DFT-r2SCAN predicts that SnSi4C5 (P3m1) (-3.6% biaxial strain in the (0001) plane) has a computed band gap of 0.5 eV.
r2SCAN+rVV10 gives MgFeO3 (R-3) (+4.5% biaxial strain in the (0001) plane, other dimensions held) a near-Fermi-level density of states (DOS, window half-width ≈ 0.2 eV) of 0.731 states/eV per atom, a spin polarization ratio near the Fermi energy of 13.08 % and a maximum atom-resolved spin moment of 2.630 μB.